Simulation summary

When MnCu2GeS4 (space group No. 121) (at a temperature of 600 K) is calculated with DFT-r2SCAN, the median mean free path of heat-carrying phonons is 51 nm, the median v_g of heat-carrying phonons is 2.5 km s⁻¹ and the median phonon lifetime (heat-carrying modes) is 19 ps.